Computed values

ZnO, N at the O position paired with Sn at the Zn position (N_O–Sn_Zn); PBE0; Eb for N_O⁻ + Sn_Zn²⁺ -> (N_O-Sn_Zn)⁺ (positive means attraction): 1.94 eV
Y₂(CO₃)₃ (I2₁3), F at the O position (F_O), 12b site (0.48, 0, 0.25); HSE06 (remark: further charges may be stable); ε(+/-) − Ev: 4.42 eV; Ec − ε(+/-): 3.30 eV